First-principles data

Task: estimate the r²SCAN result for an In atom (bonded to 5 O; 3.33 Å from the defect) at an O vacancy (charge 0; the missing O was bonded to 1 In and 2 Ga; nearest metals Ga at 1.7 Å, In at 1.9 Å, Ga at 2.4 Å, In at 3.3 Å and Ga at 3.4 Å) in melt-quenched amorphous InGaZnO4 (quench rate 3 K/ps) (remark: such values missed their lab check, which had only other elements; a learned potential made the glass; the sign means little, as η is near 1).
Answer: nuclear quadrupole interaction constant C_Q(¹¹⁵In) -271 MHz and asymmetry parameter η of the electric field gradient tensor 0.94

Task: estimate the LAK on r2SCAN geometries result for an In atom (bonded to 5 O and 1 H; to 6 O without the defect; 1.85 Å from the defect) at an O vacancy holding one H (charge -1; as H on metal; the missing O was bonded to 2 In and 2 Zn; nearest metals Ga at 1.6 Å, In at 1.6 Å, Zn at 2.1 Å, Ga at 3.2 Å and Zn at 3.4 Å) in amorphous In-Ga-Zn oxide (In:Ga:Zn = 3:1:1) (remark: such values missed their lab check, which had only other elements; a learned potential made the glass; it may ionize in a larger cell; metals trap two of the electrons, and in HSE06 such forms are almost never as stable as charge +1).
Answer: nuclear quadrupole interaction constant C_Q(¹¹⁵In) -133 MHz